Calculated properties

MACE-MPA-0 (machine-learned potential) run on BaSrMnZn2As2O2 [I4mm, no. 107], +0.5% (001) biaxial strain finished: strain energy per atom = 0.422 meV per atom, average of the two in-plane principal stresses (tension taken as positive) = 0.707 GPa
DFT (PBEsol) run on CsPdO6Cl [P312, no. 149] finished: calculated electronic band gap = 1.58 eV
r2SCAN meta-GGA run on ordered GaTe0.5S0.5 [R3m, no. 160], under uniaxial strain of -2% in the [1-100] direction finished: calculated electronic band gap = 0.95 eV
HSE06 hybrid DFT run on CuTa2O6 [P42/mnm] (remark: doubtful: it includes the strain energy of another functional's geometry) finished: formation energy from the elements = -2.44 eV/atom
MS2 run on Al2SSeTe [P1, no. 1], P1-ordered, unlike-pair fraction 62% finished: direction-averaged hole mass mh (harmonic mean) = 1.019 mₑ
HSE06 hybrid DFT run on BaGa2B2S7 [R32, no. 155] finished: calculated minimum direct band gap = 2.897 eV
mBJ run on indium vanadate-V finished: calculated minimum direct band gap = 2.454 eV
DFT (PBEsol) run on Sr3Ga2As4 [C2/c, no. 15], -1.6% (100) biaxial strain finished: direction-averaged hole mass mh (harmonic mean) = 0.203 mₑ, strain energy per atom = 4.614 meV per atom, average of the two in-plane principal stresses (tension taken as positive) = -1.693 GPa
PET-OMat-S (machine-learned potential) run on YCo2P2 [P4/nmm, no. 129] (remark: without LO-TO splitting) finished: highest-frequency Γ mode without LO–TO splitting = 404 cm⁻¹
PBEsol+D3(BJ) run on C6H4F4Br2As2 [P-1, no. 2] finished: calculated electronic band gap = 2.22 eV
HSE06 hybrid DFT run on Sc4In3N7 [I4/mmm], +1% biaxial strain in the (001) plane finished: calculated electronic band gap = 1.59 eV
r2SCAN+rVV10 run on RhAu4 [Immm, no. 71] finished: volume per atom = 16.5 Å^3/atom
r2SCAN meta-GGA run on Ti4Mg3 [I4/mmm, no. 139] finished: formation energy from the elements = 0.02 eV/atom
rVV10 run on C2H4Te2 [Pna21] finished: density of electronic states g(E) within roughly 0.4 eV on either side of the Fermi level = 0.249 states/eV per atom
r2SCAN meta-GGA run on cadmium ferrite [Imma, no. 74] finished: formation energy from the elements = -1.48 eV/atom [measured: CdFe2O4 (Fd-3m): formation enthalpy = -1069.8 kJ/mol]
r2SCAN meta-GGA run on ordered LaZn0.25Cd0.5Hg0.25Si [C2, no. 5], pressurized to 1.5 GPa finished: volume per atom = 24.0 Å^3/atom
DFT-LDA run on lithium thioantimonite [R-3, no. 148], -1% (0001) biaxial strain finished: direction-averaged hole mass mh (harmonic mean) = 0.848 mₑ
r2SCAN meta-GGA run on Ba2Au3P3 [Immm, no. 71] finished: density of electronic states g(E) within roughly 0.4 eV on either side of the Fermi level = 0.331 states/eV per atom
HSE06 hybrid DFT run on SrAsH [R3m, no. 160], (0001) biaxial strain, ε∥ = +1.5%, ε⊥ = 0 finished: calculated electronic band gap = 1.42 eV
DFT (PBEsol) run on Y4N2STe2 [C2/m], +0.8% uniaxial strain along [001] finished: strain energy per atom = 0.122 meV per atom, uniaxial tensile stress (negative in compression) = 0.276 GPa
DFT (PBEsol) run on MgZn2SeTe2 [P3m1] finished: wavenumber of the lowest-lying optical phonon at the Brillouin zone centre (negative if imaginary) = 37.41 cm⁻¹
r2SCAN meta-GGA run on Ba2CoPtN [P4/mmm, no. 123], at the lattice parameters of Ca2CoPtN finished: avg. NN distance rNN = 2.295 angstrom, avg. NN distance at the Ba site (2 neighbors) = 2.493 angstrom
r2SCAN meta-GGA run on Sr3MnFeO7 [Cmcm, no. 63] (remark: not the ground state) finished: density of electronic states g(E) within roughly 0.4 eV on either side of the Fermi level = 0.089 states/eV per atom, spin polarisation in the vicinity of the Fermi level = 86.34 %, maximum spin magnetic moment on a single atom = 3.187 μ_B, relative energy E_rel (reference: I4mm ordering) = 2.059 meV per atom
DFT (PBEsol) run on MnCN2 [P63/mmc] (remark: not the ground state) finished: second-order elastic constant C44 = 14.23 GPa, maximum spin magnetic moment on a single atom = 4.218 μ_B, νH = 0.335
DFT (PBEsol) run on Fe5GaCd2 [P4/mmm, no. 123] finished: density of electronic states g(E) within roughly 0.4 eV on either side of the Fermi level = 0.880 states/eV per atom, spin polarisation in the vicinity of the Fermi level = -48.82 %, maximum spin magnetic moment on a single atom = 2.725 μ_B
HSEsol run on ordered Mg0.5Zn0.5S [P3m1, no. 156] finished: calculated electronic band gap = 3.59 eV
r2SCAN meta-GGA run on TaW5Mo4 [P4/mmm, no. 123], (001) biaxial strain, ε∥ = +3%, ε⊥ = 0 finished: strain energy per atom = 55.71 meV per atom, average of the two in-plane principal stresses (tension taken as positive) = 17.73 GPa
DFT (PBEsol) run on ordered Nb0.5Ta0.5 [Cmmm, no. 65] finished: volume per atom = 17.6 Å^3/atom
MACE-MPA-0 (machine-learned potential) run on ordered Ag2ZnSiSe0.5S0.5Te3 [P1, no. 1] finished: formation energy from the elements = -0.24 eV/atom
vdW-DF3-opt2 run on MgTaRu2 [Fm-3m, no. 225] finished: volume per atom = 15.0 Å^3/atom
DFT (PBEsol) run on Sc4BiS3 [I4/mmm], +2% uniaxial strain along [110] finished: density of electronic states g(E) within roughly 0.2 eV on either side of the Fermi level = 0.475 states/eV per atom, strain energy per atom = 2.127 meV per atom, uniaxial tensile stress (negative in compression) = 1.838 GPa
WC run on NaIn3P2Te2 [P-4m2, no. 115] (remark: doubtful: the gap is so narrow that the bands may be inverted) finished: CBM effective mass = 0.09 mₑ